{"formula": "gas-phase reaction Hf(CH3O)(MeCp)2(CH3) + HOSiH2OSiH2OH → Hf(OSiH2OSiH2OH)(MeCp)2(CH3) + CH3OH", "case": "path: proton relay through the neighboring OH; second reactant: a molecular model of a pair of neighbouring silanols; surface modeled: silica", "xc": "ωB97M-V//ωB97X-D3(BJ)", "Eckart tunneling factor at the highest transition state (100 °C)": 1, "Eckart tunneling factor at the highest transition state (200 °C)": 1, "Eckart tunneling factor at the highest transition state (300 °C)": 1, "Eckart tunneling factor at the highest transition state (400 °C)": 1}
{"formula": "gas-phase protolytic ligand exchange between In(CH3)3 and CH3CH(CH3)OH forming In(CH3CH(CH3)O)(CH3)2 and CH4", "xc": "ωB97M-V//ωB97X-D3(BJ)", "Eckart tunneling factor at the highest transition state (100 °C)": 3.4, "Eckart tunneling factor at the highest transition state (200 °C)": 2.1, "Eckart tunneling factor at the highest transition state (300 °C)": 1.7, "Eckart tunneling factor at the highest transition state (400 °C)": 1.4}
{"formula": "gas-phase protolysis MoH2(EtCp)2 + HCOOH → MoH2(EtCp)(HCOO) + EtCpH", "case": "EtCpH: 1-ethylcyclopentadiene", "xc": "ωB97M-V//ωB97X-D3(BJ)", "Eckart tunneling factor at the highest transition state (100 °C)": 1, "Eckart tunneling factor at the highest transition state (200 °C)": 1, "Eckart tunneling factor at the highest transition state (300 °C)": 1, "Eckart tunneling factor at the highest transition state (400 °C)": 1}
{"formula": "gas-phase protolysis SiH3N(CH3)2 + HN(CH3)2 → SiH2(N(CH3)2)2 + H2", "xc": "ωB97M-V//ωB97X-D3(BJ)", "Eckart tunneling factor at the highest transition state (100 °C)": 5.2, "Eckart tunneling factor at the highest transition state (200 °C)": 2.5, "Eckart tunneling factor at the highest transition state (300 °C)": 1.8, "Eckart tunneling factor at the highest transition state (400 °C)": 1.5}
{"formula": "gas-phase conversion of PtCl2(CO)2 to Pt(CH3CH2O)Cl(CO)2 via protonolysis by CH3CH2OH with release of HCl", "xc": "ωB97M-V//ωB97X-D3(BJ)", "Eckart tunneling factor at the highest transition state (100 °C)": 1, "Eckart tunneling factor at the highest transition state (200 °C)": 1, "Eckart tunneling factor at the highest transition state (300 °C)": 1, "Eckart tunneling factor at the highest transition state (400 °C)": 1}
{"formula": "gas-phase conversion of Sn(CH3)2(OH)2 to Sn(CH3)(OH)3 via protonolysis by H2O with release of CH4", "xc": "ωB97M-V//ωB97X-D3(BJ)", "Eckart tunneling factor at the highest transition state (100 °C)": 5.4, "Eckart tunneling factor at the highest transition state (200 °C)": 2.5, "Eckart tunneling factor at the highest transition state (300 °C)": 1.8, "Eckart tunneling factor at the highest transition state (400 °C)": 1.5}
{"formula": "gas-phase reaction HfCp2Cl2 + Si(NH2)4 → Hf(NH2)Cp2Cl + SiCl(NH2)3", "case": "second reactant: a molecular model of an amino group; surface modeled: silicon nitride", "xc": "ωB97M-V//ωB97X-D3(BJ)", "Eckart tunneling factor at the highest transition state (100 °C)": 1, "Eckart tunneling factor at the highest transition state (200 °C)": 1, "Eckart tunneling factor at the highest transition state (300 °C)": 1, "Eckart tunneling factor at the highest transition state (400 °C)": 1}
{"formula": "gas-phase ligand-exchange reaction ZnCl2 + SiH(CH3)3 → ZnHCl + SiCl(CH3)3", "xc": "ωB97M-V//ωB97X-D3(BJ)", "Eckart tunneling factor at the highest transition state (100 °C)": 1, "Eckart tunneling factor at the highest transition state (200 °C)": 1, "Eckart tunneling factor at the highest transition state (300 °C)": 1, "Eckart tunneling factor at the highest transition state (400 °C)": 1}